compound; space group; system; theory; remark; E_vac − E_F [eV]; experiment
PdTe2; P-3m1; (11-20) surface, 4.0 Å film; PBEsol; -; 4.25; -
VHfO4(010); Cmmm, orthorhombic; 10.0 Å slab; PBE; -; 4.99; -
ScMnNi2P2; Pmc21; (010) surface, 20.6 Å film; r2SCAN; doubtful; 3.06; -
CdCl2-type CoCl2; -; two-dimensional crystal, 2 ML; LDA; -; 5.93; -
PtFeSi2(001); P21, monoclinic; 9.3 Å slab; PBEsol; doubtful; 4.96; -
AlVO3(0001); R-3, rhombohedral; 4.5 Å slab; PBE; -; 3.07; -
rock-salt InTe(001); -; 12.6 Å slab; PBE; -; 4.46; -
SrRuO3; Pnma; (100) surface, 8.2 Å film; PBE; -; 4.57; SrRuO3 (Pnma): work function = 4.95 eV